Simulation summary

compound  symmetry  observed  functional  remark  formation enthalpy [eV per atom]
hexagonal HfSSe  P$\bar{6}$m2  -  rVV10  doubtful: it includes the strain energy of another functional's geometry  -1.28
baddeleyite TiO$_{2}$  -  TiO2 (rutile, P42/mnm): formation enthalpy -945 kJ/mol (298 K)  DFT (PBEsol)  doubtful  -3.11